1. InGaZnO4 (amorphous, bare surface), Si atom (bonded to 3 C and Cl) of intact adsorbed SiMe3Cl, coverage 0.86 per nm²: r2SCAN+rVV10 (remark: one small patch, and a learned potential made the glass; at best metastable, as a reacted form is lower) silicon–carbon bond length 1.85 Å, silicon–chlorine bond length 2.17 Å, Δz above the uppermost heavy atom of the adsorbate-free surface 1.6 Å
2. reaction of the F⁻ anion with Si(OH)3–OSi(OH)3 (model compound for SiO2) that cleaves the Si–O linkage in water, 2 further explicit waters, etchant at 1 mol/L, associative path: ωB97M-V/SMD//B3LYP-D4 (remark: this method missed its lab check) contribution of the gas-phase electronic energy to Δ‡G at T = 25 °C 50.6 kJ mol⁻¹, continuum solvation contribution to the Gibbs energy of activation at 25 °C 1.8 kJ mol⁻¹, zero-point component ΔE_ZPE of the Gibbs activation energy at 25 °C 1.3 kJ mol⁻¹, thermal enthalpy contribution to ΔG‡ at 25 °C -1.2 kJ mol⁻¹, −TΔS‡ at 25 °C 3.0 kJ mol⁻¹